DFT results

According to PBEsol on rescaled r2SCAN geometries, an isolated 0.41 nm thick (110) slab of Ir [Fm-3m] (3 ML thick) (remark: this method missed its lab check on elements' work functions) has a work function of 4.89 eV.
At the rev-vdW-DF2 level, adsorbed SiF on the (111) surface of rhodium (A = 1.01 nm²) (remark: the surface itself rearranges) shows a work function (11.9 per nm²) of 6.23 eV and a mean Bader charge per adsorbate (11.9 per nm²) of 0.76 e.
According to rev-vdW-DF2, an adlayer of TiCp on Si-terminated C54-TiSi2(111) (A = 1.82 nm²) has a work function (2.2 per nm²) of 4.11 eV, a mean Bader charge per adsorbate (2.2 per nm²) of 0.75 e, a work function (2.8 per nm²) of 4.10 eV, a mean Bader charge per adsorbate (2.8 per nm²) of 0.72 e, a work function (3.3 per nm²) of 4.08 eV and a mean Bader charge per adsorbate (3.3 per nm²) of 0.70 e.
At the RPBE on rescaled r2SCAN geometries level, a freestanding nanowire (growth direction [111], diameter 0.47 nm) of Au [Fm-3m] (7 atoms per unit cell) (remark: this method missed its lab check on elements' work functions) shows a work function of 5.22 eV.
At the RPBE on rescaled r2SCAN geometries level, an isolated 0.43 nm thick (111) slab of AlRu [Pm-3m] (5 atomic planes thick, aluminum outermost on each side) (remark: this method missed its lab check on elements' work functions) shows a work function of 4.44 eV.
At the PBEsol on rescaled r2SCAN geometries level, an isolated 1.15 nm thick (111) slab of Al [Fm-3m] (slab of 5 atomic layers, ordered Cl adlayer (7.3 atoms/nm²) on the top surface) (remark: this method missed its lab check on elements' work functions) shows a work function (mean of the top and bottom faces) of 4.31 eV.
According to rev-vdW-DF2, a layer of C adatoms on the Ni-terminated (100) face of delta-phase Ni2Si (axes b < a < c) (A = 1.05 nm²) (remark: the surface itself rearranges) has a work function (3.8 per nm²) of 5.17 eV, a mean Bader charge per adsorbate (3.8 per nm²) of -1.17 e, a work function (5.7 per nm²) of 5.25 eV and a mean Bader charge per adsorbate (5.7 per nm²) of -1.18 e.
According to PBEsol on rescaled r2SCAN geometries, an isolated 0.51 nm thick (10-10) slab of NTa [P-6m2] (asymmetric slab of 4 atomic layers, Ta-terminated top surface) (remark: this method missed its lab check on elements' work functions) has a work function (mean of the top and bottom faces) of 5.57 eV.
According to rev-vdW-DF2, adsorbed NH3 on the (0001) surface of cobalt (A = 0.85 nm²) (remark: at best metastable in rev-vdW-DF2) has a work function (7.1 per nm²) of 2.55 eV and a mean Bader charge per adsorbate (7.1 per nm²) of -0.06 e.
At the rev-vdW-DF2 level, an adlayer of chd on Ru(10-15) (1.35 nm² cell, chd: 1,3-cyclohexadiene) (remark: a forced packing, past saturation) shows a work function (3.7 per nm²) of 3.40 eV and a mean Bader charge per adsorbate (3.7 per nm²) of -0.46 e.
At the rev-vdW-DF2 level, an adsorption layer of N(CH3)2 on the (210) facet of HfSi (silicon termination, cell edges b < c < a) (A = 1.07 nm²) shows a work function (3.7 per nm²) of 3.92 eV, a mean Bader charge per adsorbate (3.7 per nm²) of -0.52 e, a work function (4.7 per nm²) of 3.40 eV, a mean Bader charge per adsorbate (4.7 per nm²) of -0.64 e, a work function (5.6 per nm²) of 3.12 eV and a mean Bader charge per adsorbate (5.6 per nm²) of -0.68 e.
According to PBEsol on rescaled r2SCAN geometries, a freestanding nanowire (growth direction [110], diameter 0.62 nm) of CoSi2 [Fm-3m] (9 atoms/cell, cell formula Co3Si6) (remark: this method missed its lab check on elements' work functions) has a work function of 4.59 eV.
At the r²SCAN level, an isolated 0.37 nm thick (101) slab of Al2Cu [I4/mcm] (atomic layers: 6, termination: Al on Cu (both surfaces), as-cut outer layer spacing: 0.34 Å) (remark: this method missed its lab check on elements' work functions) shows a work function of 4.58 eV.
At the r2SCAN+rVV10 level, a coherently strained Ir film on bare TiN(100) (1 monolayer) shows a work function of 4.78 eV, a shortest distance from the first layer to substrate N of 1.95 Å, a Bader charge per atom of the first layer of -0.30 e, a magnitude of the top layer's Hirshfeld spin moment per atom of 0.00 μB and a top layer's d-band centre relative to the Fermi level of -1.90 eV.
According to PBEsol on rescaled r2SCAN geometries, a free-standing 1.75 nm thick (0001) film of MoP [P-6m2] (11 atomic layers, both faces Mo-terminated) (remark: this method missed its lab check on elements' work functions) has a work function of 4.16 eV.
According to rev-vdW-DF2, Cu(111) with an adlayer of N atoms (A = 0.9 nm²) has a work function (1.1 per nm²) of 5.25 eV and a mean Bader charge per adsorbate (1.1 per nm²) of -0.90 e.
At the r2SCAN+rVV10 level, pseudomorphic Fe on Pd(111) (1 monolayer) (remark: the slab's magnetism may be an artefact) shows a work function of 4.63 eV, a shortest distance from the first layer to substrate Pd of 2.57 Å, a Bader charge per atom of the first layer of 0.29 e, a magnitude of the top layer's Hirshfeld spin moment per atom of 3.19 μB and a top layer's d-band centre relative to the Fermi level of -1.46 eV.
At the rev-vdW-DF2 level, an adlayer of atomic N on Si-terminated MnP-type RhSi(011) (axes b < a < c) (A = 1.58 nm²) (remark: the surface itself rearranges; at best metastable in rev-vdW-DF2; lies above a mixture of thinner and denser layers in rev-vdW-DF2) shows a work function (7.6 per nm²) of 5.46 eV and a mean Bader charge per adsorbate (7.6 per nm²) of -1.76 e.
At the r²SCAN level, an isolated 0.63 nm thick (110) slab of AlRh [Pm-3m] (slab of 3 atomic layers, ordered N adlayer (8 atoms/nm²) on the top surface) (remark: this method missed its lab check on elements' work functions; magnetic here, unlike the bulk, perhaps spuriously; the adsorbed layer is unstable against desorbing as molecules) shows a work function (mean of the top and bottom faces) of 5.40 eV.
At the rev-vdW-DF2 level, an adlayer of iPr-dad on Al/Ni-terminated NiAl(110) (1.64 nm² cell, iPr-dad: 1,4-diisopropyl-1,4-diazabutadiene) (remark: at best metastable in rev-vdW-DF2; a forced packing, past saturation) shows a work function (3.0 per nm²) of 3.40 eV and a mean Bader charge per adsorbate (3.0 per nm²) of -1.30 e.
At the rev-vdW-DF2 level, Mo(321) with an adlayer of Al atoms (A = 1.11 nm²) (remark: lies above a mixture of thinner and denser layers in rev-vdW-DF2) shows a work function (3.6 per nm²) of 4.53 eV, a mean Bader charge per adsorbate (3.6 per nm²) of 0.34 e, a work function (7.2 per nm²) of 4.49 eV, a mean Bader charge per adsorbate (7.2 per nm²) of 0.30 e, a work function (9.0 per nm²) of 4.48 eV and a mean Bader charge per adsorbate (9.0 per nm²) of 0.30 e.
According to rev-vdW-DF2, adsorbed AlCl on the (110) surface of tungsten (A = 1.14 nm²) has a work function (0.9 per nm²) of 5.43 eV, a mean Bader charge per adsorbate (0.9 per nm²) of 0.53 e, a work function (7.0 per nm²) of 5.26 eV, a mean Bader charge per adsorbate (7.0 per nm²) of 0.53 e, a work function (8.8 per nm²) of 5.09 eV and a mean Bader charge per adsorbate (8.8 per nm²) of 0.53 e.
According to r²SCAN, an isolated 1.84 nm thick (010) slab of NiSi [Pnma] (slab of 11 atomic layers, ordered O adlayer (3.5 atoms/nm²) on the top surface) (remark: this method missed its lab check on elements' work functions) has a work function (mean of the top and bottom faces) of 4.93 eV.
According to rev-vdW-DF2, an adlayer of NH2 on the Si termination of NbSi2(10-12) (A = 1.53 nm²) (remark: the surface itself rearranges) has a work function (7.8 per nm²) of 2.50 eV, a mean Bader charge per adsorbate (7.8 per nm²) of -0.76 e, a work function (9.8 per nm²) of 2.19 eV, a mean Bader charge per adsorbate (9.8 per nm²) of -0.77 e, a work function (11.7 per nm²) of 2.40 eV and a mean Bader charge per adsorbate (11.7 per nm²) of -0.76 e.